At the r2SCAN+rVV10 level, a film of fcc Ag(111) on chalcopyrite CuInTe$_{2}$(110) shows a shortest film–substrate distance of 2.63 Å and an interface dipole of 0.0298 eV.

At the r2SCAN+rVV10 level, Pm-3m CoGa(110) on P2/c LuTaO4(010) (remark: this method failed a lab check: work of separation) shows a W$_{sep}$ of 0.369 J m⁻².